Formula; Space group; Method; Surface energy γ [J m-2]
tetragonal GaMnN2(112) surface; No. 122; DFT-r2SCAN; 1.36
orthorhombic CuMg2(012) surface; No. 70; DFT-r2SCAN; 1.05